First-principles data

Calculations on interstitial O atom in the vicinity of the a-HfO<sub>2</sub>/a-SiO<sub>2</sub> interface (1.0 Å from interface 2 inside amorphous HfO<sub>2</sub>, coordinated by 2 Hf + 1 O in the +2 charge state and by 2 Hf + 1 Si in the -2 state) with HSE06 (remark: one site in one model; the defect moves or rebonds away from this site; this method missed its lab check) yield a (+2/0) charge transition level above the VBM of amorphous HfO<sub>2</sub> of 1.07 eV, a trap depth below the conduction band of amorphous HfO<sub>2</sub>, +2/0 transition of 4.48 eV, a (+2/0) charge transition level above the VBM of amorphous SiO<sub>2</sub> of 1.55 eV and a trap depth below the conduction band of amorphous SiO<sub>2</sub>, +2/0 transition of 5.92 eV.